Simulation summary

Within DFT (PBE), rhombohedral SnMn2CdO6 (R3) (lattice parameters set to CoMn2SnO6 values) is found to have a density of states within about 0.2 eV of the Fermi energy of 0.355 states/eV per atom, a spin polarization near EF of 98.10 % and a maximum local spin moment of 3.830 μB.
hcp Pd (P63/mmc) was studied in DFT-LDA, where its density of states within about 0.2 eV of the Fermi energy equals 2.247 states/eV per atom.
trigonal AlAgCo (P3m1) was studied in r2SCAN meta-GGA, where its density of states within about 0.2 eV of the Fermi energy equals 0.331 states/eV per atom, its mean Fermi velocity ⟨vF⟩ equals 5.902 10⁵ m/s, its spin polarization near EF equals 4.32 % and its maximum local spin moment equals 1.554 μB.
tetragonal ordered Zn0.5Mg0.5 (P4/mmm) was studied in WC, where its density of states within about 0.2 eV of the Fermi energy equals 0.320 states/eV per atom, its stiffness matrix element C11 equals 54.84 GPa, its stiffness matrix element C12 equals 44.18 GPa, its stiffness matrix element C13 equals 51.31 GPa, its stiffness matrix element C33 equals 53.05 GPa and its stiffness matrix element C44 equals 43.35 GPa.
AuIn2 (Fm-3m) was studied in rSCAN, where its density of states within about 0.2 eV of the Fermi energy equals 0.337 states/eV per atom.
Within DFT (PBEsol), delta-Pd2Al3 is found to have a density of states within about 0.2 eV of the Fermi energy of 0.239 states/eV per atom.
Within DFT (PBEsol), tetragonal CuPt (P4/mmm) (external pressure of 9 GPa) is found to have a density of states within about 0.2 eV of the Fermi energy of 0.878 states/eV per atom and a mean Fermi velocity ⟨vF⟩ of 4.055 10⁵ m/s.
hexagonal VWSe4 (P-6m2) was studied in r2SCAN meta-GGA, where its density of states within about 0.2 eV of the Fermi energy equals 0.094 states/eV per atom, its spin polarization near EF equals -44.29 % and its maximum local spin moment equals 1.002 μB.
tetragonal Al3CuLa (I4mm) was studied in RPBE, where its density of states within about 0.2 eV of the Fermi energy equals 0.285 states/eV per atom.
hexagonal PNbC2 (P63mc) (external pressure of 1 GPa) was studied in PBE+D3(BJ), where its density of states within about 0.2 eV of the Fermi energy equals 0.552 states/eV per atom.
Within DFT (PBEsol), L12 Fe3Ni (Pm-3m) is found to have a density of states within about 0.2 eV of the Fermi energy of 1.351 states/eV per atom and a mean Fermi velocity ⟨vF⟩ of 2.740 10⁵ m/s.
Within DFT (PBEsol), orthorhombic Ga2MnTi (Cmmm) is found to have a density of states within about 0.2 eV of the Fermi energy of 0.652 states/eV per atom, a spin polarization near EF of 4.19 % and a maximum local spin moment of 2.496 μB.